Calculated properties

We ran GGA-PBEsol on Cs2TlGaF6 [Fm-3m] and found that its PBEsol share of the thermal expansion from γ > 0 modes offset by γ < 0 modes at 300 K is 0.0 %.